Simulation summary

GaAl3Sb2As2 (P-4m2), beryllium-for-aluminum substitution (Be_Al) by the study of a defect (r2SCAN+rVV10, against HSE06's band edges) → defect formation enthalpy at mid-gap E_F under the growth conditions most favourable to the defect -0.02 eV
Cu3TaTeSe3 (R3m), arsenic-for-selenium substitution (As_Se) by the study of a defect (r2SCAN, against HSE06's band edges) → defect formation enthalpy at mid-gap E_F under the growth conditions most favourable to the defect 0.52 eV
GeBr2 (Pnma), interstitial hydrogen atom (H_i) by the study of a defect (r2SCAN+rVV10, against HSE06's band edges) → defect formation enthalpy at mid-gap E_F under the growth conditions most favourable to the defect 1.86 eV, E_f(H_i⁺, E_F = E_VBM) 1.08 eV
AuI (P3_221), interstitial hydrogen atom (H_i) by the study of a defect (r2SCAN+rVV10, against HSE06's band edges, with one trapped carrier's self-interaction removed) → defect formation enthalpy at mid-gap E_F under the growth conditions most favourable to the defect 1.59 eV
Li2Ag4Be3Ge3S12 (Pc), gallium-for-germanium substitution (Ga_Ge) by the study of a defect (r2SCAN, against HSE06's band edges, with one trapped carrier's self-interaction removed) → defect formation enthalpy at mid-gap E_F under the growth conditions most favourable to the defect 0.05 eV
CuTaS3 (Pnma), copper vacancy (V_Cu) by the study of a defect (r2SCAN, against HSE06's band edges) → defect formation enthalpy at mid-gap E_F under the growth conditions most favourable to the defect 0.71 eV
LaYMgTeSe3 (Pnma), Li on Mg's site by the study of a defect (r2SCAN, against HSE06's band edges, with one trapped carrier's self-interaction removed) → defect formation enthalpy at mid-gap E_F under the growth conditions most favourable to the defect 0.27 eV
K2Ag(HF2)I2 (C2221), rubidium substitutional on potassium by the study of a defect (r2SCAN+rVV10, against HSE06's band edges) → defect formation enthalpy at mid-gap E_F under the growth conditions most favourable to the defect 0.09 eV
CuMg3AlTe5 (P2_1), nickel-for-copper substitution (Ni_Cu) by the study of a defect (r2SCAN+rVV10, against HSE06's band edges) → defect formation enthalpy at mid-gap E_F under the growth conditions most favourable to the defect 0.86 eV
Cu2SiSeS2 (Cmc2_1), interstitial hydrogen atom (H_i) by the study of a defect (r2SCAN, against HSE06's band edges) → defect formation enthalpy at mid-gap E_F under the growth conditions most favourable to the defect 1.51 eV
Ca2GaSbO6 (P21/c), Ga on Sb's site by the study of a defect (r2SCAN+rVV10, against HSE06's band edges, with one trapped carrier's self-interaction removed) → defect formation enthalpy at mid-gap E_F under the growth conditions most favourable to the defect 1.49 eV
Li2Mg2O3 (R-3m), Li vacancy by the study of a defect (r2SCAN, against HSE06's band edges, with one trapped carrier's self-interaction removed) → defect formation enthalpy at mid-gap E_F under the growth conditions most favourable to the defect -0.74 eV